First-principles data

We ran HSE06 on Ca on Al's site next to interstitial Cu in alpha-Al2O3 in R-3c (charge -1, spin 1/2, about C3 symmetry, nucleus: Al with 3 O at 1.78 Å and 1 Cu at 2.14 Å, with the most spin) (remark: this charge is never the stable one) and found that its quadrupole coupling eQVzz/h of ²⁷Al is -13.8 MHz, its field-gradient asymmetry η is 0.00, its net spin on the atom (in its Voronoi cell) is 0.297 electrons, its net s spin on the atom (in its PAW sphere) is 0.125 electrons, its net p spin on the atom (in its PAW sphere) is 0.092 electrons and its net d spin on the atom (in its PAW sphere) is 0.008 electrons.
When a vacancy–sulfur defect pair (V_N–S_N) in wurtzite AlN in P6₃mc (charge +1, spin 1/2, about C1 symmetry, nucleus: Al with 2 N at 1.87 to 1.88 Å and 1 S at 2.27 Å, with the most spin) is calculated with DD-PBE0 on HSE06 geometries, the quadrupole coupling eQVzz/h of ²⁷Al is 10.1 MHz and the net spin on the atom (in its Voronoi cell) is 0.206 electrons.